{"formula": "cubic Pd3S4 (331) surface", "sg": "#227", "xc": "r²SCAN", "surface energy [J/m²]": 0.73}
{"formula": "monoclinic tetraphosphorus heptoxide (11-1) surface", "sg": "#14", "xc": "r2SCAN+rVV10", "surface energy [J/m²]": 0.21}